Computed values

compound  symmetry  case  theory  remark  result
Cu  Fm-3m, no. 225  gold impurity atom on the (111) facet, stepped (557) surface, unreconstructed, close-packed {100}-faceted steps, 12.4 Å terraces, atomic Au adsorbed at fcc terrace sites 7.6 Å apart parallel to the step  PBEsol  -  Δz above the unrelaxed top layer of the terrace 1.95 Å; minimum Au-Cu distance 2.49 Å
amorphous gallium-zinc oxide (2:1 Ga:Zn)  -  Ga atom (bonded to 5 O; 3.66 Å from the defect) at interstitial H (charge -1; as H on metal; nearest metals Ga at 1.6 Å, Ga at 2.0 Å, Ga at 2.5 Å, Ga at 3.1 Å and Zn at 3.4 Å)  r²SCAN  such values missed their lab check; a learned potential made the glass; usually not the lowest form at this charge; the sign means little, as η is near 1  quadrupole interaction constant C_Q of the ⁷¹Ga nucleus -17.6 MHz; electric field gradient asymmetry parameter 0.90
tetragonal (P42/nmc) Hf0.25Zr0.75O2:Mg with Mg at a cation-site fraction of 6.25% and compensating V_O at an O-site fraction of 3.12%  -  relaxed lattice parameters and positions (zero stress), one Zr23Hf7Mg2O62 SQS, no configurational averaging  r2SCAN+rVV10  not checked against measurements  smallest pseudocubic lattice constant 5.072 Å; middle pseudocubic lattice parameter 5.078 Å; long-axis lattice parameter of the pseudocubic cell 5.157 Å
reaction Al(CH3CH(CH2)CH3)I2* → Al(CH3CH(CH2)CH3)I* + I* on Al/Cu-terminated θ-CuAl2(101)  -  -  rev-vdW-DF2  this method puts whole depositions too far uphill  ΔEr (each adsorbed species calculated separately) -0.06 eV
amorphous indium-zinc oxide (5:1 In:Zn)  -  O atom (bonded to 3 In; 2.88 Å from the defect) at an O vacancy holding two H (charge 0; as two H on metals; the missing O was bonded to 3 In; nearest metals In at 1.8 Å, In at 2.3 Å, In at 2.4 Å, In at 3.1 Å and In at 3.3 Å)  r²SCAN  such values missed their lab check; a learned potential made the glass  ¹⁷O QCC (C_Q) 5.55 MHz; electric field gradient asymmetry parameter 0.12
NbB2  P6/mmm, no. 191  Re_i diffusion  RPBE on r2SCAN geometries  not checked against measurements  Em in the (001) plane 2.93 eV; upper bound on the 3D migration barrier 3.50 eV; solution energy at the highest saddle point, relative to bulk Re 11.29 eV; ΔE (true interstitial − most stable form, on a host atom's site) 2.85 eV; interstitial migration energy Em along a path that never takes a substitutional site 0.32 eV
amorphous 2:1:2 indium-gallium-zinc oxide  -  Zn atom (neighbours O at 1.93, 1.95 and 1.99 Å; H at 1.65 Å; nearest metal Zn at 2.73 Å; 1.65 Å from the defect) at an O vacancy holding one H (charge -1; as H on metal; the missing O was bonded to 2 In and 2 Zn; nearest metals In at 2.0 Å, Zn at 2.0 Å, In at 2.1 Å, Zn at 2.3 Å and Ga at 3.4 Å)  r²SCAN  not checked against measurements; a learned potential made the glass; it may ionize in a larger cell; metals trap two of the electrons, and in HSE06 such forms are almost never as stable as charge +1; without the cell's charged background, about 0.2 eV higher per unit of positive charge; with the core hole its sign may differ  initial-state zinc 1s core-electron binding energy minus its mean value in the film without defects 0.59 eV; initial-state chemical shift of the Zn 1s XPS binding energy from the same atom's defect-free value 0.08 eV
amorphous 4:1:1 indium-gallium-zinc oxide  -  12 non-hydroxyl O atoms (those within 4 Å of the defect) at interstitial H (charge +1; as a hydroxyl; nearest metals In at 2.4 Å, In at 2.6 Å, In at 2.7 Å, Ga at 2.8 Å and Ga at 2.8 Å)  r²SCAN  not checked against measurements; a learned potential made the glass; includes a lasting rearrangement of the glass; without the cell's charged background, about 0.2 eV higher per unit of positive charge  average defect-induced change in the initial-state O 1s binding energy of the same atoms 0.03 eV
bilayer of boron phosphide on WSSe (Se-W-S from the bottom) midway between AbA Ba and AbA Cb stacking  -  stacking notation starts at the bottom, capitals mark anions, common in-plane lattice imposed on the layers  rev-vdW-DF2  not checked against measurements; sensitive to the choice of valence shells  E_rel vs. AbA Ba stacking -4.83 meV per unit cell; interlayer distance between facing atomic planes 3.419 Å
polar orthorhombic (Pca21) HfO2 with Gd on 12.5% of the cation sites, Si on 6.25% of the cation sites and compensating vacancies on 3.12% of the O sites  -  stress-free, one quasi-random Hf26Gd4Si2O62 cell, lowest unconstrained path found for polarization reversal in 32 formula units  HSE06 on r2SCAN+rVV10 geometries  not checked against measurements; the polar phase is strongly distorted; the path passes a structure below both polar states  activation barrier for ferroelectric switching 21.0 meV per formula unit
amorphous gallium-zinc oxide (1:2 Ga:Zn)  -  H atom (neighbours Zn at 1.66 Å (which has 3 O), Ga at 1.72 Å (5 O); nearest O at 2.53 and 2.60 Å) at interstitial H (charge -1; as H on metal; nearest metals Zn at 1.7 Å, Ga at 1.7 Å, Zn at 2.7 Å, Zn at 3.0 Å and Zn at 3.1 Å)  HSE06 on r2SCAN geometries  such values missed their lab check, which had only other elements; a learned potential made the glass; usually not the lowest form at this charge  nuclear quadrupole coupling constant C_Q of ²H 0.076 MHz; electric field gradient asymmetry parameter 0.23
aqueous Mo–N bond cleavage by H2O2 (O–O bond intact) in the MoO2(OH)-NHMoO2OH cluster model of an oxidized molybdenum nitride surface  -  extra explicit waters: 3, etchant: 1 M, path: new group binds to the metal first  ωB97M-V/SMD//B3LYP-D4  this method missed its lab check; includes the metal's uptake of water; the metal may hold too few waters; forms with a further bridge, which can be much lower, were left out  electronic energy change from the isolated reactants to the product complex -176.4 kJ mol⁻¹
Ge(111), with one H on each top Ge atom  -  etch step (*Ge)SiI3 + HF(g) → *GeH + SiI3F(g) (HF breaking the last Si-Ge back bond), 1.25 nm² cell  HSE06-D3(BJ)//r2SCAN+rVV10  r2SCAN+rVV10 missed its lab check on barriers; a lower path may exist  activation energy from the adsorbed state 2.15 eV; E(TS) − E(separated reactants) 1.94 eV; reverse barrier height measured from the adsorbed product state 2.54 eV
atomic oxygen adsorbed on the Si-terminated (112) surface of tetragonal WSi2 with 14.5 preadsorbed silicon atoms per nm²  -  surface cell area 1.24 nm²  RPBE//rev-vdW-DF2  the same calculation in rev-vdW-DF2 missed its lab check on clean surfaces; the surface itself rearranges; the layer rearranges into a lower form than its reference; an adsorbed state may be short-lived; the search may have missed a lower arrangement of the layer  energy of formation from H2O(g) and H2(g) -1.17 eV; shift in adsorption energy vs. the clean surface (positive if weaker) -0.62 eV
rutile GeO2  -  Ni_Ge defect, total spin moment of 1 μB in the -1 charge state and 2 μB in the -2 charge state  r²SCAN  such values missed their lab check  PL band width W(0 K) for hole capture by the -2 state 0.59 eV
bare NiAl(110)  -  ordered monolayer of the amine C18H39N (R-NH2 → RNH2*, R = octadecyl)  r2SCAN+rVV10 on rev-vdW-DF2 geometries  not checked against measurements; a small difference, which magnifies errors  grafting energy per additional molecule between grafting densities of 3.46 and 4.33 nm⁻² (negative = favourable) -2.2 eV
Si44O66 model of amorphous SiOₓ with x = 1.5  -  reaction Si-O + H2 → Si-H + H-O of one molecule with one Si-O bond, attack on Si bonded to 2 O and 2 Si, at one 1.66 Å bond chosen for a low-energy TS, the leaving O linking 2 Si at 147°  r2SCAN+rVV10  barely checked against measurements; the glass is a bond-switching model; probably about 0.2 eV too low, to judge by coupled cluster on molecules  saddle-point energy (isolated molecule + pristine glass taken as zero) 1.81 eV; transition-state energy above the molecule's lowest state beside the bond 1.95 eV
amorphous SrTiO3  -  reaction Ti-O + H2 → Ti-H + H-O of one molecule with one Ti-O bond, at one 1.84 Å bond picked for a low product, with the attacked Ti bonded to 5 O, and the leaving O to 1 Ti and 4 Sr at angles of 89°, 95°, 105° and 159° to the bond, with the molecule beside it, before it reacts  r2SCAN+rVV10  a learned potential made the glass; other bonds change too  Ti–O distance (attacked atom to leaving atom) 1.87 Å; d(Ti–H) between the attacked atom and the attacking atom from the molecule 2.41 Å; H(attacking)–H(transferred) distance 0.77 Å; distance between the leaving O and the transferred H 2.80 Å
2H-WSe2  -  Ta_W–O_Se pair, 2H polytype, at the measured lattice, charge -1, Cs symmetry, local vibrational mode: the 3rd highest of 4  r²SCAN  -  proportion of the vibrational mode's kinetic energy localised on the oxygen of the defect 0.96; kinetic energy distribution (KED) fraction for one tantalum atom 2.08 Å from the defect's oxygen 0.02; inclination to the c axis of the motion of the oxygen atom in the defect 88 °
reaction Zr(N(CH3)2)3(Cp)* → Zr(N(CH3)2)2(Cp)* + N(CH3)2* on Si-terminated ZrSi2(021) (axes c < a < b)  -  -  RPBE//rev-vdW-DF2  this method puts whole depositions too far uphill  ΔEr (each adsorbed species calculated separately) -0.93 eV
one S atom on free-standing graphene with a trivacancy  -  -  RPBE-D3(0) on r2SCAN+rVV10 geometries  r2SCAN+rVV10 missed the one such barrier measured; bonds of the sheet break open; only between two bound sites, not for getting free; the top is a crossing of two spin states, not a saddle; leaving the opening costs more; partly strain, at r2SCAN+rVV10's lattice constant  permeation barrier across the sheet relative to the landing site 0.69 eV
I-precovered Mo(321) (6.3 I per nm²) with adsorbed NH2NH  -  surface cell area 1.11 nm²  RPBE//rev-vdW-DF2  the same calculation in rev-vdW-DF2 missed its lab check on clean surfaces  energy of formation from NH3(g) and H2(g) 1.46 eV; shift in adsorption energy vs. the clean surface (positive if weaker) 0.92 eV
reaction Co(iPr-amd)2* → Co(CH3CH(CH3)NC(CH2)NCH(CH3)CH3)(iPr-amd)* + H* on Si-terminated CoSi2(111) precovered with 2.0 N(CH3)2 per nm²  -  1.49 nm² cell, iPr-amd: N,N'-diisopropylacetamidinate  harmonic transition-state theory on r2SCAN+rVV10//rev-vdW-DF2  the same calculation in rev-vdW-DF2 missed its lab check on clean surfaces' barriers; may be too fast, as any rise to the separated fragments isn't counted; may be bound too weakly, as this method favours another spin  200 °C forward rate constant, log10(k/s⁻¹) 1.6; 300 °C forward rate constant, log10(k/s⁻¹) 3.3; 400 °C forward rate constant, log10(k/s⁻¹) 4.5; log10 of the reactive sticking coefficient at 300 °C, neglecting site blocking by the layer -8.1
short-circuited W(110)/wurtzite Al0.67Sc0.33N(0001)/W(110) capacitor  -  8 cation planes thick, ordered alloy with zigzag chains of the rarer cation, bcc W strained to fit the film, abrupt single-domain model, with 2/3 N added for each outermost cation at its top interface, polarized away from the top interface  r2SCAN+rVV10  not checked against measurements; an electrode reconstructed  film-center-to-bulk ratio of out-of-plane polarization 98 %
the reaction HCOOH* → HCOO* + H* on Ir(211) precovered with 1.8 CH2CHCH2 per nm²  -  1.09 nm² cell  harmonic transition-state theory on RPBE//rev-vdW-DF2  the barrier may be too low, as DFT didn't follow the whole path; any barrier to entering the layer is left out  log10 of the reactive sticking coefficient at 300 °C, neglecting site blocking by the layer -2.6
amorphous gallium-zinc oxide (5:1 Ga:Zn)  -  O atom (bonded to 3 Ga; 3.94 Å from the defect) at an O vacancy holding one H (charge -1; as H on metal; the missing O was bonded to 3 Ga; nearest metals Ga at 1.6 Å, Ga at 1.7 Å, Ga at 2.2 Å, Ga at 3.2 Å and Ga at 3.3 Å)  r²SCAN  such values missed their lab check; a learned potential made the glass; metals trap two of the electrons  ¹⁷O QCC (C_Q) 6.03 MHz; electric field gradient asymmetry parameter 0.15
wurtzite ZnO  P63mc, no. 186  Li_Zn–Ag_Zn pair, charge -1, spin 1/2, about Cs symmetry, nucleus: O with 3 Zn at 1.93 to 1.97 Å and 1 Ag at 2.09 Å, 2.09 Å from the atom with the most spin  DD-PBE0 on HSE06 geometries  -  a_iso(¹⁷O) -14.0 MHz; uniaxial hyperfine constant b of the oxygen-17 nucleus (A∥ = a + 2b) -17.0 MHz; ¹⁷O quadrupolar coupling constant CQ -0.90 MHz; integrated spin magnetization in the atom's Voronoi volume 0.097 electrons
amorphous indium-zinc oxide (1:1 In:Zn)  -  O atom (bonded to 3 In and 1 Zn; 3.98 Å from the defect) at interstitial H (charge +1; as a hydroxyl; nearest metals Zn at 2.5 Å, Zn at 2.5 Å, In at 2.7 Å, In at 3.0 Å and In at 3.0 Å)  r²SCAN  not checked against measurements; a learned potential made the glass; without the cell's charged background, about 0.2 eV higher per unit of positive charge; with the core hole its sign may differ  initial-state oxygen 1s core-electron binding energy minus its mean value in the film without defects 0.28 eV; initial-state chemical shift of the O 1s XPS binding energy from the same atom's defect-free value -0.12 eV
amorphous indium-gallium oxide (1:2 In:Ga)  -  O atom (bonded to 1 In and 2 Ga; 3.78 Å from the defect) at interstitial H (charge +1; as a hydroxyl; nearest metals Ga at 2.4 Å, Ga at 2.4 Å, Ga at 3.0 Å, Ga at 3.1 Å and In at 3.4 Å)  LAK on r2SCAN geometries  such values missed their lab check; a learned potential made the glass  ¹⁷O QCC (C_Q) 5.73 MHz
AuAl2  Fm-3m, no. 225  freestanding [110]-oriented nanowire, 1.16 nm in diameter,, 25 atoms/cell, cell formula Al16Au9  PBEsol on rescaled r2SCAN geometries  not checked against measurements  excess energy with respect to bulk at 0 K with metallic gold as the reference for surplus atoms 0.490 eV/atom; surface energy per nominal area at 0 K (excess atoms referenced to Au metal) 1.27 J/m²
reaction TaHCp2* → TaCp2* + H* on N-terminated ε-TaN(10-11)  -  -  rev-vdW-DF2  this method puts whole depositions too far uphill; an adsorbate's ring lies on the surface, and has nearly left its metal  ΔEr (each adsorbed species calculated separately) -0.60 eV
InAlP2 (P-4m2) with Ge on 12.5% of the Al sites (1.4×10²¹ cm⁻³)  -  ordered alloy, periodic array of neutral dopants, at the undoped r2SCAN lattice, no spin-orbit coupling  LAK on r2SCAN geometries  not checked against measurements  dopant-induced VB edge shift (host-core reference) -0.027 eV; Bloch character retained by the valence band edge 99 %; atom-projected weight of Ge at the valence band edge EV 0.7 %; valence band edge spin splitting (minority minus majority) 0.033 eV; energy shift of the bottom of the conduction band on doping, with the cores of the host atoms lined up -0.043 eV; remaining spectral weight at the bottom of the conduction band 99 %